{"compound": "Ag2GaVTe4", "space_group": "I-4", "system": "+1% uniaxial strain along [001]", "method": "BLYP", "max. atomic spin moment ms [Bohr magnetons]": 2.073, "E(ε) − E(0) [meV atom⁻¹]": -0.072, "σ (uniaxial, tension positive) [GPa]": 0.200}
{"compound": "Br3Cd2I", "space_group": "No. 187", "method": "SevenNet-0 (machine-learned potential)", "volume [A^3/atom]": 38.0}
{"compound": "B20 MnSi", "space_group": "P213", "system": "-1.5% biaxial strain in the (001) plane", "method": "PBEsol", "density of states within about 0.2 eV of the Fermi energy [states/eV per atom]": 0.725, "spin polarization near the Fermi level [%]": -27.11, "max. atomic spin moment ms [Bohr magnetons]": 0.838, "E(ε) − E(0) [meV atom⁻¹]": 7.577, "⟨σ∥⟩ (tension positive) [GPa]": -7.394, "measured": "unstrained MnSi (B20, P213): ordered moment = 0.4 μB (for Mn, approximate, low-temperature helical phase)"}
{"compound": "InN2Sc", "space_group": "No. 166", "method": "WC", "electron effective mass m* [m0]": 0.70}
{"compound": "As3Ca2In3", "space_group": "No. 99", "method": "PET-OMat-S (machine-learned potential)", "remark": "without LO-TO splitting", "highest phonon wavenumber at q = 0 (without LO–TO splitting) [cm^-1]": 192}
{"compound": "Si4Ta5TiZr2", "space_group": "No. 35", "system": "under uniaxial strain of -1% in the [010] direction", "method": "LDA", "density of states within about 0.4 eV of the Fermi energy [states/eV per atom]": 0.578, "E(ε) − E(0) [meV atom⁻¹]": 1.371, "σ (uniaxial, tension positive) [GPa]": -3.075}
{"compound": "fluorite-type barium chloride", "system": "under uniaxial strain of +1.5% in the [001] direction", "method": "r²SCAN", "harmonic average of the effective mass of holes over crystal directions [m0]": 1.258}
{"compound": "Co4LuNi", "space_group": "No. 187", "method": "MACE-MPA-0 (machine-learned potential)", "Voigt–Reuss–Hill shear modulus [GPa]": 66.23, "Young's modulus (Voigt–Reuss–Hill average) [GPa]": 175.2, "c11 [GPa]": 251.6, "c12 [GPa]": 134.1, "c13 [GPa]": 106.9, "c33 [GPa]": 286.4}
{"compound": "Ru2TaTi", "space_group": "No. 123", "method": "PBE", "remark": "without LO-TO splitting", "highest phonon wavenumber at q = 0 (without LO–TO splitting) [cm^-1]": 258}
{"compound": "Co3FePd2", "space_group": "No. 156", "method": "EAM (force field)", "volume [A^3/atom]": 12.6}
{"compound": "CdZnSc4O8", "space_group": "F-43m", "method": "vdW-DF-cx", "calculated band-gap energy [eV]": 3.08}
{"compound": "As3BiGaIn3", "space_group": "No. 38", "method": "PBEsol", "bulk elastic modulus [GPa]": 49}
{"compound": "cubic AgCl6Rb2Sb", "system": "under biaxial strain of +1.2% in the (111) plane", "method": "PET-MAD-S 1.6 (machine-learned potential)", "volume [A^3/atom]": 30.3}
{"compound": "Al3Ga2Sb5", "space_group": "No. 119", "system": "under 6 GPa pressure", "method": "r²SCAN", "harmonic average of the effective mass of holes over crystal directions [m0]": 0.200}
{"compound": "Ge2Pb", "space_group": "No. 156", "method": "r²SCAN", "density of states within about 0.4 eV of the Fermi energy [states/eV per atom]": 0.295}
{"compound": "Al2CsZn2", "space_group": "No. 139", "method": "PBEsol", "volume [A^3/atom]": 23.8}